Within HSE06, LiSrCuF$_6$ in P312, No. 149 (uniaxial [1-100] strain of +1.5%) is found to have a lattice constant a of 5.200 Å, a lattice constant c of 5.180 Å, a density of 3.764 g/cm³, a mean distance to the nearest neighbour of 1.961 Å, a shortest distance from F to its first shell of neighbours of 1.883 Å and a longest distance from F to its first shell of neighbours of 2.047 Å. Within HISS, YCo$_2$SiAs in I4mm, No. 107 (same cell size and shape as YCo$_2$SiP) is found to have a net magnetic moment of 0.30 μB/atom. Within PET-MAD-S 1.6+D3(BJ) (machine-learned potential), Bi3InS6 in R3m is found to have an elastic constant C44 of 14.90 GPa and a Poisson's ratio (Hill average) of 0.336. Within r2SCAN, TiCuAl in P6$_3$/mmc, No. 194 (remark: doubtful) is found to have a resistivity from phonons at 300 K (in the basal plane) of 113.4 μΩ cm, a resistivity from phonons at 300 K (along c) of 33.40 μΩ cm, an electron-phonon coupling constant λ of 0.787 and an electrons' mean free path at 300 K of 1.796 nm.